{"compound": "gas-phase ligand exchange between Co(acac)2 and BCl₃ yielding Co(acac)Cl and BCl₂OC(CH₃)(CHC(CH₃)(O))", "system": "acac: acetylacetonate", "method": "ωB97X-D3(BJ)", "r(Co–Cl) for the bond formed in the first product [angstrom]": 2.14, "Co-Cl Mayer BO (bond formed, product 1)": 1.01, "Hirshfeld charge of Co in the first product [e]": 0.42, "length of the newly formed B–O bond in the second product [angstrom]": 1.50, "Mayer bond order of the second product's new boron–oxygen bond": 1.82, "Hirshfeld charge of the boron atom in the second product [e]": 0.14}